Calculated properties

Q: What does HSE give for V_Ge near the interface of Si$_{0.5}$Ge$_{0.5}$ grown pseudomorphically on Si(001) (3.5 Å into the Si0.5Ge0.5 from interface 1) (remark: one site in one model; this method missed its lab check)?
A: The thermodynamic charge transition level ε(-1/-2) referenced to the Si$_{0.5}$Ge$_{0.5}$ valence band maximum is 0.42 eV.

Task: estimate the r²SCAN result for interstitial O near the SiO$_{2}$/Si$_{0.5}$Ge$_{0.5}$(001) interface, with the Si$_{0.5}$Ge$_{0.5}$ strained to Si (0.8 Å into the Si0.5Ge0.5 from interface 2, bonded to 2 Si at charge 0, bonded to 2 Si at charge -2) (remark: one site in one model; one charge is only metastable; its rebonding leaves an atom further out short of a bond; not converged with the cell's size; its depth differs with its charge; the same calculation in HSE06 missed its lab check).
Answer: thermodynamic charge transition level ε(0/-1) referenced to the Si$_{0.5}$Ge$_{0.5}$ valence band maximum 2.17 eV and thermodynamic charge transition level ε(0/-2) referenced to the Si$_{0.5}$Ge$_{0.5}$ valence band maximum 1.40 eV